When Cs$_{2}$(SH)Cl (P4/nmm, no. 129) is calculated with r²SCAN+rVV10, the energy separation between the two highest valence bands is 0.00 eV.

We ran DFT-r2SCAN on Sb$_{4}$O$_{4}$(SO$_{4}$)(OH)$_{2}$ (Pca2$_{1}$, no. 29) and found that its energy separation between the two highest valence bands is 0.00 eV.

We ran r²SCAN+rVV10 on Ag$_{2}$SnSe$_{2}$S (Cmc2$_{1}$, no. 36) and found that its energy separation between the two highest valence bands is 0.02 eV.

We ran r²SCAN+rVV10 on Sr2MgSe3 (Pnma) and found that its energy separation between the two highest valence bands is 0.05 eV.